Computed values

Task: estimate the HSE06 on r2SCAN+rVV10 geometries result for W in place of Hf at the 180° domain wall on (010) in polar orthorhombic (Pca21) HfO2 (with the tetragonal pattern reversed and the polar layers in register, which is locally Pbca, charge +2, defect at (0, 0, 0) of the non-polar parent's cell, one defect per 53 Å² of wall, wall moving with oxygen crossing the cation plane) (remark: not checked against measurements; uncorrected for its images' field, which can attract the wall).
Answer: barrier to the wall stepping through the defect in the more favorable direction 1.045 eV, energy barrier for the DW to step through the point defect, hard direction of motion 1.108 eV, maximum cumulative energy rise as the domain wall passes the defect, easier direction 1.282 eV and overall migration barrier of the domain wall past the defect in the harder direction 1.283 eV